Q: What does hybrid DFT (HSE06) give for Cs2NiRhS4 (P2/c, no. 13) (-2% [010] uniaxial strain)?
A: The largest local spin magnetic moment μ_spin is 1.241 μ_B, the energy difference ΔE with respect to the unstrained lattice is 3.042 meV/atom and the axial stress under uniaxial loading (tensile positive) is -2.181 GPa.

Q: What does PBEsol+DMFT give for Fe2Ge4La3 (C2/m, no. 12)?
A: The maximum long-time d-shell magnetic moment in the paramagnetic phase is 0.727 μ_B, the largest instantaneous d-shell magnetic moment is 1.915 μ_B and the mass enhancement m*/m is 1.510.

Task: estimate the SCAN result for PtS4W (P-3m1, no. 164).
Answer: calculated electronic band gap 0.00 eV

Task: estimate the PBEsol+DMFT result for FeMo4Nb5 (P4/mmm, no. 123).
Answer: maximum long-time d-shell magnetic moment in the paramagnetic phase 0.631 μ_B, largest instantaneous d-shell magnetic moment 1.889 μ_B and mass enhancement m*/m 1.286

Q: What does optB86b-vdW give for BMnZn (Cmmm, no. 65) (remark: doubtful: it includes the strain energy of another functional's geometry)?
A: The ΔEf is -0.19 eV per atom.

Q: What does DFT (r2SCAN) give for NbNi3 (P2_1/m, no. 11)?
A: The mean density of states in a window of roughly ±0.4 eV centred on EF is 0.541 states/eV per atom.

Task: estimate the DFT (PBEsol) result for Al6CuRu3 (P3m1, no. 156).
Answer: mean density of states in a window of roughly ±0.2 eV centred on EF 0.497 states/eV per atom

Q: What does hybrid DFT (HSE06) give for ordered In0.75Ga0.25P0.5Sb0.5 (Cm, no. 8)?
A: The calculated lowest direct bandgap is 0.289 eV.

Task: estimate the rVV10 result for C7H11NO4 (P21) (remark: doubtful).
Answer: reciprocal of the direction-averaged inverse hole effective mass 4.675 m_e

Experiment gives unstrained ZnO (phase not stated) a band gap of 3.35 eV (bulk, listed as optical band gap).
Q: What does M08-HX give for ZnO (P3m1) (+3.6% biaxial strain in the (0001) plane, other dimensions held)?
A: The calculated electronic band gap is 5.63 eV.

Task: estimate the r²SCAN-L result for TaRh (R-3m) (remark: doubtful: it includes the strain energy of another functional's geometry).
Answer: ΔE (vs. Pmma phase) 259.1 meV/atom

Q: What does optPBE-vdW give for HfCo2P2 (I4/mmm)?
A: The mean density of states in a window of roughly ±0.2 eV centred on EF is 0.474 states/eV per atom, the spin polarisation near the Fermi level is -14.49 %, the largest local spin magnetic moment μ_spin is 0.496 μ_B, the E_MAE (easy axis > 0) is 0.030 meV/atom, the uniaxial magnetocrystalline anisotropy constant Ku (positive for easy axis) is 0.370 MJ/m³ and the mL (most magnetic element) is 0.024 μ_B.

Task: estimate the hybrid DFT (HSE06) result for ordered Sn0.25Ge0.5Si0.25Se2 (P-4, no. 81) (-1% equibiaxial strain in (100)).
Answer: lattice constant c 9.574 angstrom, crystallographic density Dx 4.438 g/cm^3, nearest-neighbor distance averaged over all atoms 2.338 angstrom, minimum first-shell coordination distance d_min of Ge 2.353 angstrom, maximum distance from Ge to its first-shell neighbors 2.378 angstrom and lattice strain Δd/d0 of the (100) planes 0.522 %

Task: estimate the N12 result for BaGa2O7P2 (R32, no. 155) (remark: doubtful: the cell's symmetry or starting geometry may have kept it from a lower structure).
Answer: V/N 16.8 Å³ per atom

Q: What does DFT (PBEsol) give for Fe3SnY3 (Cmcm, no. 63)?
A: The ΔEf is -0.20 eV per atom.

Task: estimate the PET-OMAD-S (machine-learned potential) result for CaN2Zr (R-3m, no. 166).
Answer: bulk modulus B 164 GPa

Q: What does DFT (PBEsol) give for CsInMo2O8 (P-3m1, no. 164)?
A: The calculated electronic band gap is 4.19 eV.

Q: What does DFT (r2SCAN) give for Al5Co4W (P4/mmm, no. 123)?
A: The bulk modulus B is 200 GPa.

Task: estimate the DFT (PBEsol) result for InNi3S2Sn (R-3m, no. 166) (-0.75% equibiaxial strain in (0001)).
Answer: calculated electronic band gap 0.00 eV

Q: What does DFT (r2SCAN) give for UNi5 (F-43m)?
A: The V/N is 12.5 Å³ per atom.

Q: What does PET-OMat-S (machine-learned potential) give for Cu2SeY2 (P-6m2, no. 187)?
A: The bulk modulus B is 73 GPa.

Q: What does DFT (r2SCAN) give for HgMg4PbSe4Te2 (Cm, no. 8)?
A: The reciprocal of the direction-averaged inverse hole effective mass is 1.028 m_e.

Q: What does DFT (PBEsol) give for AlIn5Sb6 (P31m, no. 157)?
A: The ΔEf is -0.07 eV per atom.

Task: estimate the DFT (r2SCAN) result for Hf2Mg2O8Sn (C2/m, no. 12).
Answer: electron effective mass m* 0.46 m_e